## double perovskite NbLuCa2O6, p-type carriers
r2SCAN + SOC results
thermoelectric power at 600 K and a carrier density of 1e+18 cm⁻³: 826 μV K⁻¹
thermoelectric power at 600 K and a carrier density of 1e+19 cm⁻³: 627 μV K⁻¹
thermoelectric power at 600 K and a carrier density of 1e+20 cm⁻³: 429 μV K⁻¹
thermoelectric power at 600 K and a carrier density of 1e+21 cm⁻³: 236 μV K⁻¹